| compound | symmetry | theory | ⟨ω$_p$⟩ [eV] |
|---|---|---|---|
| Y2Ni4Al3 | Cmce | r2SCAN, from the Fermi surface | 3.27 |
| BaCo$_2$Si$_2$ | I4/mmm | r2SCAN, from the Fermi surface | 3.02 |
| Al$_4$FeRu$_3$ | Im$\bar{3}$m | r2SCAN, from the Fermi surface | 4.39 |
| Al$_{13}$Fe$_3$ | R3c | r2SCAN, from the Fermi surface | 1.94 |
| CoAl | P213 | r2SCAN, from the Fermi surface | 1.91 |
| Co$_2$Si$_2$Zr | P4/nmm | r2SCAN, from the Fermi surface | 3.58 |
| Al$_7$Os$_5$Sc | I4mm | r2SCAN, from the Fermi surface | 3.12 |
| LaNi2Ir3 | P6/mmm | r2SCAN, from the Fermi surface | 4.65 |
| CoGeHf | Pnma | r2SCAN, from the Fermi surface | 1.76 |
| Ni$_{12}$Si$_3$Ti | Im$\bar{3}$m | r2SCAN, from the Fermi surface | 2.41 |
| HfMoSi | Pnma | r2SCAN, from the Fermi surface | 3.04 |
| Ta2FeAl3 | R-3m | r2SCAN, from the Fermi surface | 3.47 |
| Ir$_2$OsTa | Cmcm | r2SCAN, from the Fermi surface | 4.56 |
| Ta3Mo2Ni4 | I4/mmm | r2SCAN, from the Fermi surface | 3.80 |
| Ti3Au2N2 | P-3m1 | r2SCAN, from the Fermi surface | 2.70 |
| CoFe$_2$ | P$\bar{3}$m1 | r2SCAN, from the Fermi surface | 6.02 |
| Al$_8$Lu$_3$Tm | Pmmm | r2SCAN, from the Fermi surface | 4.90 |
| ordered Hf$_{0.75}$Zr$_{0.25}$Ni | Pmm2 | r2SCAN, from the Fermi surface | 3.65 |
| Al$_2$ScTa | I4/mmm | r2SCAN, from the Fermi surface | 4.03 |
| Co$_4$Fe$_3$V | R$\bar{3}$m | r2SCAN, from the Fermi surface | 3.41 |
| Ta3NbNi2 | Fd-3m | r2SCAN, from the Fermi surface | 2.25 |
| Ge$_2$NbZr$_2$ | P4/mbm | r2SCAN, from the Fermi surface | 3.46 |
| NiPa | Cmcm | r2SCAN, from the Fermi surface | 4.93 |
| Ir$_3$Mn | P6$_3$/mmc | r2SCAN, from the Fermi surface | 3.11 |
| Al$_2$TiW | I4/mmm | r2SCAN, from the Fermi surface | 4.67 |
| B2 NiAl | Pm-3m | r2SCAN, from the Fermi surface | 7.35 |
| AlCo$_2$Fe | Fm$\bar{3}$m | r2SCAN, from the Fermi surface | 5.71 |
| Al$_3$Co$_5$ | Cmmm | r2SCAN, from the Fermi surface | 4.67 |
| Al$_2$CoIr | Fm$\bar{3}$m | r2SCAN, from the Fermi surface | 4.42 |
| Hf2Ni | I4/mcm | r2SCAN, from the Fermi surface | 2.02 |
| Hf$_3$Ni$_4$Si$_4$ | Immm | r2SCAN, from the Fermi surface | 1.92 |
| W2ReRh3 | P2/c | r2SCAN, from the Fermi surface | 5.27 |